First-principles data

N in an interstitial site at the Σ5 (310)[001] symmetric tilt grain boundary of fcc Cu, 1 N/(0.20 nm² GB), tension ⊥ GB, T = 0 K, fixed lateral cell, 40-site bicrystal, min. width 3.6 Å, GB–GB distance 12 Å, ε vs. clean bicrystal length, tension > 0 / DFT-PBEsol / tensile stress at 15.75% strain 14.4 GPa / tensile stress at 16.5% strain 13.8 GPa